First-principles data

transition-state theory on optB88-vdW//r2SCAN+rVV10 (no better than guessing on published processes) predicts that the initial uptake of bis(cyclopentadienyl)ruthenium after the inhibitor trimethoxy(propyl)silane (100 Pa; a layer with a one-molecule gap in each cell wherever it stays) on bare TiN(100) vs. amorphous SiO2 (4.1 OH nm⁻²) (precursor at 10 Pa) (remark: r2SCAN+rVV10 missed its lab check on sticking probabilities; first steps on ideal surfaces, not a film's selectivity; one patch of a glass that a learned potential made; the limits are for a further step that takes 1 s or no time; the slab has a lower form; this approach missed its lab check on selectivity; uptake on TiN(100) may be too high) has a lower limit of log10 of the uptake rate on TiN(100) over that on SiO2 (250 °C) of 9.6, a lower limit of log10 of the uptake rate on TiN(100) over that on SiO2 (350 °C) of 8.3, a upper limit of log10 of the uptake rate on TiN(100) over that on SiO2 (250 °C) of 13.2 and a upper limit of log10 of the uptake rate on TiN(100) over that on SiO2 (350 °C) of 11.3.